First-principles data

compound	theory	remark	surface stress increment [N/m]
Si-terminated 3C-SiC(111) surface with 2/3 ML F and 1/3 ML OH at a strain of −0.5%	PBEsol	counted from the hydrogen-terminated face	-0.0458
silicon (111) surface strained by +1.2% with phosphorus on two-thirds of its sites and chlorine on the rest	VASP (PBE)	counted from the hydrogen-terminated face	3.44
C-terminated 3C-SiC(111) covered with 1/3 ML each of H, NC and SiH3 at +2.6% strain	PBEsol	counted from the hydrogen-terminated face	-0.623
Br on the Si face of 3C-SiC(111) at −2.3% strain	our DFT code (LDA)	counted from the hydrogen-terminated face	-10.9
−2%-strained (111)-oriented diamond with a mixed 2:1 fluorine/hydrogen termination	PBEsol	counted from the hydrogen-terminated face	-1.33
bromine-functionalized (111) Si face of cubic (3C) SiC at a strain of −2.5%	PBEsol	counted from the hydrogen-terminated face	-10.8
⅓ F + ⅓ N + ⅓ OH on Ge(111) at +1% strain	our DFT code (LDA)	counted from the hydrogen-terminated face	2.99
2:1 mixed CH3/SH monolayer on +1.2% strained Ge(111)	our DFT code (LDA)	counted from the hydrogen-terminated face	-0.0807
C-face 3C-SiC(111) with 1/3 ML each of CN, F and P under −0.7% strain	PBEsol	counted from the hydrogen-terminated face	-4.41
Si(111) with mixed Br/N/OH termination (1/3 ML each) under +2.5% strain	our DFT code (LDA)	counted from the hydrogen-terminated face	4.89
F/Ge(111) at +0.7% strain	VASP (PBE)	counted from the hydrogen-terminated face	-0.916
⅔ CH3 + ⅓ I on Si(111)	PBEsol	counted from the hydrogen-terminated face	-0.550
2:1 mixed CN/CCH monolayer on the carbon face of cubic (3C) SiC(111) at a strain of −1%	PBEsol	counted from the hydrogen-terminated face	-2.76
CN grafted onto the Si-polar (111) surface of 3C-SiC strained by +1%	PBEsol	counted from the hydrogen-terminated face	-2.32
⅔ P + ⅓ CN on Si(111)	PBEsol	counted from the hydrogen-terminated face	3.75
mixed CF3/P-terminated Ge(111) (CF3:P = 2:1)	PBEsol	counted from the hydrogen-terminated face	1.13